Calculated properties

When monoclinic Hf4In5Ga2 intermetallic (space group P2/m, No. 10) is calculated with r2SCAN, the states at the Fermi level per eV per atom of its element (Hf 5d) is 0.65, the states at the Fermi level per eV per atom of its element (In 5s) is 0.022, the states at the Fermi level per eV per atom of its element (In 5p) is 0.12, the states at the Fermi level per eV per atom of its element (Ga 4s) is 0.017 and the states at the Fermi level per eV per atom of its element (Ga 4p) is 0.14. When monoclinic strontium lanthanum phosphide (SrLa3P4) (space group P2/c, No. 13) is calculated with r²SCAN+rVV10, the states at the Fermi level per eV per atom of its element (Sr 4d) is 0.32, the states at the Fermi level per eV per atom of its element (La 5d) is 0.19, the states at the Fermi level per eV per atom of its element (La 4f) is 0.16 and the states at the Fermi level per eV per atom of its element (P 3p) is 1.22. When monoclinic La6 P1 Sb2 Se3 (space group C2/m, No. 12) is calculated with r²SCAN+rVV10, the states at the Fermi level per eV per atom of its element (La 5d) is 0.58, the states at the Fermi level per eV per atom of its element (La 4f) is 0.10, the states at the Fermi level per eV per atom of its element (Sb 5s) is 0.002, the states at the Fermi level per eV per atom of its element (Sb 5p) is 0.090, the states at the Fermi level per eV per atom of its element (P 3p) is 0.046 and the states at the Fermi level per eV per atom of its element (Se 4p) is 0.054. When monoclinic Sr4RhPd intermetallic (space group C2/c, No. 15) is calculated with r2SCAN, the states at the Fermi level per eV per atom of its element (Sr 4d) is 0.40, the states at the Fermi level per eV per atom of its element (Rh 4d) is 0.23 and the states at the Fermi level per eV per atom of its element (Pd 4d) is 0.059. When tetragonal ordered NiGa0.5Al0.5 (space group P4/mmm, No. 123) is calculated with r2SCAN, the states at the Fermi level per eV per atom of its element (Ni 3d) is 0.47, the states at the Fermi level per eV per atom of its element (Ga 4s) is 0.046, the states at the Fermi level per eV per atom of its element (Ga 4p) is 0.24 and the states at the Fermi level per eV per atom of its element (Al 3p) is 0.23. When monoclinic yttrium magnesium zirconium nitride (Y2MgZr3N6) (space group C2/m, No. 12) is calculated with r2SCAN, the states at the Fermi level per eV per atom of its element (Y 4d) is 0.30, the states at the Fermi level per eV per atom of its element (Zr 4d) is 0.42 and the states at the Fermi level per eV per atom of its element (N 2p) is 0.077. We ran r2SCAN on cubic ZrVFe4 intermetallic (space group F-43m, No. 216) and found that its states at the Fermi level per eV per atom of its element (Zr 4d) is 0.91, its states at the Fermi level per eV per atom of its element (V 3d) is 1.51 and its states at the Fermi level per eV per atom of its element (Fe 3d) is 0.71. We ran r2SCAN on monoclinic Ti3NbMo intermetallic (space group C2/m, No. 12) and found that its states at the Fermi level per eV per atom of its element (Ti 3d) is 1.13, its states at the Fermi level per eV per atom of its element (Nb 4d) is 0.83 and its states at the Fermi level per eV per atom of its element (Mo 4d) is 0.61.